Compound; Space group; System; observed; Method; Remark; Mean electron mass [m_e]
rhombohedral ordered Na0.5K0.5NbO3; #146; -; -; WC; -; 0.56
beta-trisilicon tetranitride; -; -0.75% biaxial strain in the (10-10) plane; Si3N4 (amorphous): electron mass = 0.5 m_e (film, approximate value); WC; -; 0.50
BaZrO2I2; P4mm; -; -; PBE; -; 0.67
rhombohedral YSc4In2N7; #160; -1% biaxial strain in the (11-20) plane; -; PBEsol; doubtful; 0.47
cubic Cs2YAgF6; #225; +3% biaxial strain in the (110) plane; -; r²SCAN; -; 0.55
orthorhombic ZrGe2SiO8; #44; at 4 GPa; -; rSCAN; -; 0.34
trigonal Na2PtC2; #164; -; -; r²SCAN; -; 0.15
SnSi3O8; Cmmm; -; -; PBE; -; 0.34
orthorhombic ordered InAl0.5Ga0.5O3; #44; -; -; PBE; -; 0.40
orthorhombic Pb3HfF10; #47; -; -; PBE; -; 0.46
hexagonal ordered CuIn0.5Al0.5O2; #187; at 4 GPa; -; PBE+D3; doubtful: the differences between the cells may be largely numerical noise or rounding; 0.61
Ba2H3NO6; P-62m; +2% uniaxial strain along [0001], other dimensions held; -; PBEsol; -; 3.44
orthorhombic LiC; #71; -2.25% biaxial strain in the (100) plane, other dimensions held; -; LDA; -; 0.53
orthorhombic ZrSnO4; #30; on the lattice of TiSnO4; -; LDA; -; 0.60
orthorhombic ordered Sn0.5Si0.5O2; #65; on the lattice of GeSiO4; -; GLLB-SC; -; 0.41
orthorhombic ordered Ge1.5Si1.5N4; #44; +1.5% shear strain between [001] and [010]; -; PBE; -; 0.37